First-principles data

formula; symmetry; system; functional; result
Na3CaCl3; Pm-3m; -; r2SCAN+rVV10; "calculated density 1.93 g/cm^3; E_compound − E_competing phases 227 meV atom⁻¹; cohesive energy Ec 2.98 eV per atom"
HgCs2SiTe4; I-42m; -; r2SCAN+rVV10; "calculated density 5.56 g/cm^3; E_compound − E_competing phases 0 meV atom⁻¹; cohesive energy Ec 2.82 eV per atom"
La10Co2Si5; I422; -; r2SCAN; "calculated density 5.87 g/cm^3; E_compound − E_competing phases 63 meV atom⁻¹; cohesive energy Ec 4.72 eV per atom; total density of states (TDOS) at EF 0.55 per eV per atom"
Pt3CaS4; Pm-3n; -; r2SCAN; "calculated density 8.58 g/cm^3; E_compound − E_competing phases 71 meV atom⁻¹; cohesive energy Ec 4.82 eV per atom"
ZnKAs; P63/mmc; -; optB86b-vdW; "calculated density 3.81 g/cm^3; E_compound − E_competing phases -96 meV atom⁻¹"
AuTlF4; P4/m; -; r2SCAN; "calculated density 6.68 g/cm^3; E_compound − E_competing phases 85 meV atom⁻¹; cohesive energy Ec 3.02 eV per atom"
Hg2GeSiO6; Pmn21; -; r2SCAN; "calculated density 6.83 g/cm^3; E_compound − E_competing phases 50 meV atom⁻¹; cohesive energy Ec 4.21 eV per atom"
Ba2AgWO6; C2/m; -; r2SCAN; "calculated density 7.53 g/cm^3; E_compound − E_competing phases 42 meV atom⁻¹; cohesive energy Ec 5.55 eV per atom"
MnCuSr2O3S; P4/nmm; -; r2SCAN; "calculated density 5.29 g/cm^3; E_compound − E_competing phases 39 meV atom⁻¹; cohesive energy Ec 5.00 eV per atom; total density of states (TDOS) at EF 0.13 per eV per atom"
TmAu3; P63/mmc; -; PBE; "calculated density 15.94 g/cm^3; E_compound − E_competing phases 42 meV atom⁻¹; total density of states (TDOS) at EF 0.39 per eV per atom"
PNH2Br3; P1; -; r2SCAN+D4; calculated density 3.22 g/cm^3
VOBr2; Imm2; -; r2SCAN+D4; calculated density 4.37 g/cm^3
NaAlGe; P4/nmm; -; r2SCAN; "calculated density 3.21 g/cm^3; total density of states (TDOS) at EF 0.11 per eV per atom"
AuRhLa2; Amm2; -; r2SCAN; "calculated density 9.32 g/cm^3; cohesive energy Ec 5.02 eV per atom; total density of states (TDOS) at EF 0.60 per eV per atom"
InAu4Dy; F-43m; -; PBE; "calculated density 14.25 g/cm^3; E_compound − E_competing phases 119 meV atom⁻¹; total density of states (TDOS) at EF 0.16 per eV per atom"
RuCrSr2O6; P63mc; -; r2SCAN; "calculated density 5.73 g/cm^3; E_compound − E_competing phases 31 meV atom⁻¹; cohesive energy Ec 5.44 eV per atom"
CrAg2Cs2S4; P42/mcm; -; r2SCAN+rVV10; "calculated density 4.54 g/cm^3; E_compound − E_competing phases 8 meV atom⁻¹; cohesive energy Ec 3.54 eV per atom"
CrVO4-type TiPO4; -; -; r2SCAN; "calculated density 3.55 g/cm^3; E_compound − E_competing phases 19 meV atom⁻¹; cohesive energy Ec 6.02 eV per atom"
Cu2IO6; P42/mnm; -; r2SCAN; "calculated density 6.16 g/cm^3; E_compound − E_competing phases 20 meV atom⁻¹; cohesive energy Ec 3.34 eV per atom; total density of states (TDOS) at EF 0.25 per eV per atom"
Fe3CaO6; R3; -; r2SCAN+U; "calculated density 4.75 g/cm^3; E_compound − E_competing phases 65 meV atom⁻¹"
SnMgK2; Cmcm; spin-paired calculation; r2SCAN; "calculated density 2.35 g/cm^3; cohesive energy Ec 1.92 eV per atom"
RbBr·H2O; Pmma; -; r2SCAN+D3; "calculated density 2.69 g/cm^3; E_compound − E_competing phases 31 meV atom⁻¹"
SnICl; Pnma; -; optB86b-vdW; "calculated density 5.01 g/cm^3; E_compound − E_competing phases -8 meV atom⁻¹"
Ta2PbO6; P4/mmm; spin-paired calculation; r2SCAN; "calculated density 8.86 g/cm^3; cohesive energy Ec 6.71 eV per atom"